Simulation summary

compound	symmetry	system	functional	remark	electron affinity [eV]	experiment
orthorhombic palladium disulfide	-	two-dimensional structure, 1 layer	rVV10	-	4.54	-
cubic LaH3 (lanthanum trihydride)	Fm-3m	(110) surface, 9.7 Å film	PBEsol	-	1.76	-
ZrTiSeO5	-	two-dimensional structure	HSEsol	doubtful	5.52	-
wurtzite AlN	P63mc	(11-20) surface, 9.4 Å film	HSE06@PBE	-	2.53	AlN (wurtzite, P63mc): electron affinity 1.9 eV (298 K)
vacancy-ordered double perovskite rubidium hexachloropalladate	-	(111) surface, 22.8 Å film	PBEsol	-	5.42	-
BiSbSeTe2	-	neutral Sb_Bi center in a sheet, 35-atom cell	WC	-	4.62	-
4H-silicon carbide	-	(10-10) surface, 5.4 Å film, hydrogen-capped	PBE	-	1.95	-
rock-salt magnesium oxide	-	(110) surface, 8.9 Å film	PBE0@PBE	-	1.99	MgO (Fm-3m): electron affinity 1 eV
GaAlN2	P3m1	(11-20) surface, 9.4 Å film	HSE06@PBE	-	3.09	-
SnPtSe4	P2/m	sheet, 4 layers	LDA	-	5.06	-
tetragonal Bi2O2Te (bismuth oxytelluride)	I4/mmm	(101) surface, 3.8 Å film	PBEsol+D3(BJ)	-	3.54	-
rhombohedral InSbTe3	R3m	two-dimensional structure, 1 layer	revPBE+D3(BJ)	doubtful	4.79	-